Calculated properties

Formula  Space group  Functional  Static dielectric constant  expt.
SiO2  Ia-3d  DFT-PBEsol  4.2  SiO2 (amorphous, quartz glass): static permittivity = 3.8